Ti2Cl3Br3, sheet, +1% biaxial strain in its plane by PBEsol → mean nearest-neighbor separation 2.438 angstrom, distance between the outermost atomic planes 3.039 angstrom, shortest Ti–X distance (X in the first shell) 2.367 angstrom, longest Ti bond length in the first coordination shell 2.587 angstrom
hexagonal GaY2P3 (P-6m2), fixed Sc2GaP3 cell by LDA → mean nearest-neighbor separation 2.566 angstrom, mean bond length between the Y site and its 8 nearest neighbours 2.768 angstrom
cubic AuPd (Pm-3m), fixed PdCu cell by PBEsol → mean nearest-neighbor separation 2.566 angstrom, mean bond length between the Au site and its 8 nearest neighbours 2.566 angstrom
VPt3S8 (P2/m), on the lattice of VPt3Se8 by PBE+D3(BJ) → mean nearest-neighbor separation 2.432 angstrom, mean bond length between the S site and its 3 nearest neighbours 2.437 angstrom
monoclinic MnCdS2 (C2/m), +3% (001) biaxial strain, out-of-plane dimension fixed by PBE → mean nearest-neighbor separation 2.692 angstrom, shortest Cd–X distance (X in the first shell) 2.804 angstrom, longest Cd bond length in the first coordination shell 2.805 angstrom
SrPbTi2O6 (Pmm2), on the lattice of SrPbZr2O6 by PBE → mean nearest-neighbor separation 2.053 angstrom, mean bond length between the Ti site and its 6 nearest neighbours 2.119 angstrom
hexagonal TiSiC2 (P63mc), fixed ZrSiC2 cell by PBEsol → mean nearest-neighbor separation 1.994 angstrom, mean bond length between the Ti site and its 4 nearest neighbours 2.090 angstrom
CrVCl6, ultrathin sheet, uniaxially strained in-plane by -0.5%, normal to a shortest lattice vector by PBEsol (remark: doubtful: the cells may differ in a second way, such as a distortion that only some of them made, so their differences needn't come from the stated change) → mean nearest-neighbor separation 2.323 angstrom, distance between the outermost atomic planes 2.705 angstrom, shortest Cl–X distance (X in the first shell) 2.320 angstrom, longest Cl bond length in the first coordination shell 2.366 angstrom, in-plane transverse strain 0.553 %
TiZrSeS3O2, ultrathin sheet, under an in-plane biaxial strain of +4% by PBEsol → mean nearest-neighbor separation 2.070 angstrom, distance between the outermost atomic planes 5.921 angstrom, shortest O–X distance (X in the first shell) 1.723 angstrom, longest O bond length in the first coordination shell 1.849 angstrom
tetragonal AlScN2 (P4/mmm), +2.4% (100) biaxial strain, out-of-plane dimension fixed by PBEsol → mean nearest-neighbor separation 2.173 angstrom, shortest Al–X distance (X in the first shell) 2.173 angstrom, longest Al bond length in the first coordination shell 2.209 angstrom
wurtzite aluminum arsenide (P63mc), sheared by +4.5% between the [0001] and [11-20] axes by PBEsol → mean nearest-neighbor separation 2.448 angstrom, shortest Al–X distance (X in the first shell) 2.448 angstrom, longest Al bond length in the first coordination shell 2.467 angstrom
Zr2SeTe3 (Pm), on the lattice of Mo2SeTe3 by r2SCAN+D3(BJ) → mean nearest-neighbor separation 2.728 angstrom, mean bond length between the Zr site and its 8 nearest neighbours 2.950 angstrom
monoclinic In3Sc4N7 (C2/m), under uniaxial strain of +2% in the [010] direction, other dimensions fixed by PBE → mean nearest-neighbor separation 2.252 angstrom, shortest N–X distance (X in the first shell) 2.206 angstrom, longest N bond length in the first coordination shell 2.363 angstrom
tetragonal Pt5CoFe6 (P4/mmm), fixed Fe6CoNi5 cell by PBEsol → mean nearest-neighbor separation 2.450 angstrom, mean bond length between the Pt site and its 12 nearest neighbours 2.489 angstrom
rhombohedral InScY2N4 (R3m), sheared by +2.25% between the [1-100] and [0001] axes by PBEsol → mean nearest-neighbor separation 2.323 angstrom, shortest Sc–X distance (X in the first shell) 2.257 angstrom, longest Sc bond length in the first coordination shell 2.356 angstrom
MnFeNi2 (Imm2), +1.5% biaxial strain in the (001) plane, other dimensions held by PBEsol → mean nearest-neighbor separation 2.467 angstrom, shortest Mn–X distance (X in the first shell) 2.461 angstrom, longest Mn bond length in the first coordination shell 2.515 angstrom
SnGeSb4S8, ultrathin sheet by PBEsol → mean nearest-neighbor separation 2.661 angstrom, distance between the outermost atomic planes 9.671 angstrom, lattice parameter a 3.866 angstrom, cell length b 6.741 angstrom, mean radius of the first coordination shell around the sulfur site 2.762 angstrom
tetragonal V3B2 (P4/mbm), sheared by +4.5% between the [001] and [100] axes by r2SCAN → mean nearest-neighbor separation 2.065 angstrom, shortest B–X distance (X in the first shell) 1.786 angstrom, longest B bond length in the first coordination shell 1.786 angstrom
orthorhombic GaIn2As3 (Imm2), fixed In2GaP3 cell by PBEsol → mean nearest-neighbor separation 2.424 angstrom, mean bond length between the As site and its 4 nearest neighbours 2.483 angstrom
A15 Nb3Al (Pm-3n), -3% biaxial strain in the (001) plane, other dimensions held by PBEsol → mean nearest-neighbor separation 2.560 angstrom, shortest Nb–X distance (X in the first shell) 2.435 angstrom, longest Nb bond length in the first coordination shell 3.138 angstrom
ScZnInO4 (R3m), +3% biaxial strain in the (0001) plane, other dimensions held by PBEsol → mean nearest-neighbor separation 2.069 angstrom, shortest Zn–X distance (X in the first shell) 1.993 angstrom, longest Zn bond length in the first coordination shell 2.089 angstrom
monoclinic Ni2CoIrSi4 (Pm), +2.4% (001) biaxial strain, out-of-plane dimension fixed by PBEsol → mean nearest-neighbor separation 2.322 angstrom, shortest Si–X distance (X in the first shell) 2.278 angstrom, longest Si bond length in the first coordination shell 2.777 angstrom
MoWSe4 (P-6m2), on the lattice of MoWS4 by rev-vdW-DF2 → mean nearest-neighbor separation 2.507 angstrom, mean bond length between the Se site and its 3 nearest neighbours 2.507 angstrom
rhombohedral PbGeBr2I2 (R-3m), fixed PbGeCl2I2 cell by rev-vdW-DF2 → mean nearest-neighbor separation 3.022 angstrom, mean bond length between the Br site and its 3 nearest neighbours 2.858 angstrom
rhombohedral lithium ferrophosphate (R-3), +4.5% (0001) biaxial strain, out-of-plane dimension fixed by PBE (remark: not the ground state) → mean nearest-neighbor separation 1.687 angstrom, shortest Li–X distance (X in the first shell) 1.849 angstrom, longest Li bond length in the first coordination shell 1.849 angstrom
trigonal MoTaN2 (P-3m1), +1.6% (10-10) biaxial strain, out-of-plane dimension fixed by PBEsol → mean nearest-neighbor separation 2.205 angstrom, shortest Ta–X distance (X in the first shell) 2.218 angstrom, longest Ta bond length in the first coordination shell 2.223 angstrom
PF5 (P63/mmc), +4.5% shear strain between [1-100] and [0001] by r2SCAN+D3(BJ) → mean nearest-neighbor separation 1.557 angstrom, shortest P–X distance (X in the first shell) 1.537 angstrom, longest P bond length in the first coordination shell 1.597 angstrom
cubic BiHfBaNaO6 (F-43m), under uniaxial strain of -2.25% in the [110] direction, other dimensions fixed by r2SCAN → mean nearest-neighbor separation 2.203 angstrom, shortest Hf–X distance (X in the first shell) 2.034 angstrom, longest Hf bond length in the first coordination shell 2.060 angstrom
monoclinic Al2LuLaO6 (P21/c), fixed YLuAl2O6 cell by r2SCAN → mean nearest-neighbor separation 1.837 angstrom, mean bond length between the La site and its 4 nearest neighbours 2.319 angstrom
CuCo2MnGe2 (P-3m1), +2.25% shear strain between [1-100] and [0001] by PBEsol → mean nearest-neighbor separation 2.404 angstrom, shortest Co–X distance (X in the first shell) 2.324 angstrom, longest Co bond length in the first coordination shell 2.692 angstrom
monoclinic VGaS2Se2 (Pm), sheared by +3.6% between the [001] and [010] axes by PBE+D3(BJ) → mean nearest-neighbor separation 2.372 angstrom, shortest Ga–X distance (X in the first shell) 2.375 angstrom, longest Ga bond length in the first coordination shell 2.597 angstrom
trigonal In2BiLaO6 (P-3m1), -2.4% (0001) biaxial strain, out-of-plane dimension fixed by PBEsol → mean nearest-neighbor separation 2.140 angstrom, shortest In–X distance (X in the first shell) 2.069 angstrom, longest In bond length in the first coordination shell 2.125 angstrom